Simulation summary

r²SCAN run on monoclinic HfO2, titanium interstitial defect, μ_tot(q = 0) = 0 μB, μ_tot(q = -1) = 1 μB (remark: the spin is unsure; a lower electronic state was found; from an extrapolated curve; such barriers missed their lab check, and real ones can be far lower) finished: ΔE_b for e⁻ capture (Marcus), initial charge state 0 = 0.10 eV
CCSD(T)//ωB97X-D3(BJ) run on gas-phase electron-impact dissociative ionization Mo(NH2) + e⁻ → NH2⁺ + Mo + 2e⁻ (remark: not checked against measurements; a structure keeps a stray imaginary mode) finished: 0 K thermochemical threshold energy = 13.82 eV
r2SCAN-D4/SMD//B3LYP-D4 with no outer waters run on binding of neutral C2H5NO2 to [TaO(OH)3(H2O)2] in water yielding [Ta(C2H4NO2)(OH)4] and 2 H2O, ligand, in any protonation state: acetohydroxamate (remark: not checked against measurements, and ωB97M-V/SMD's mean absolute error on binding constants is 8.1 log units) finished: log K at 25 °C = 9.8
r²SCAN run on Mg_Ta substitutional defect in amorphous TaC, avg. over sites (remark: not checked against measurements; a learned potential made the glass; some hops differ from the host atom's; some hops don't start from their lowest state; sites were chosen for an easy hop of the host's atom) finished: dopant–vacancy pair binding energy, adjacent Ta vacancy, positive if attractive = 0.22 eV